Computed values

formula, symmetry, system, functional, remark, formation enthalpy [eV/atom]
B2Al4AsPSb4, P3m1, -, PBE, -, 0.0
TiSeTe, -, ultrathin sheet, PET-MAD-S 1.6 (machine-learned potential), -, -0.9
Pt2Mn3W3, P-6m2, -, PBEsol, -, -0.1
Li2GeWO6, P4/m, -, PBE, doubtful: it includes the strain energy of another functional's geometry, -1.9